Simulation summary

Formula	Space group	Method	Voigt–Reuss–Hill shear modulus [GPa]	Hill Young's modulus E<sub>H</sub> [GPa]	Voigt-Reuss-Hill Poisson ratio ν<sub>VRH</sub>	Longitudinal wave speed c<sub>L</sub> in a polycrystal [km/s]	Polycrystalline transverse sound velocity [km/s]	Debye temperature from elastic constants [K]
Mn2PtNi9	Cmmm	SevenNet-0 (machine-learned potential)	59.97	162.9	0.358	5.207	2.445	363.1